BiGaO3 (R3c, no. 161) was studied in r2SCAN+rVV10, where its density equals 9.05 g/cm³, its energy above competing phases equals 27 meV/atom and its cohesive energy equals 4.52 eV/atom.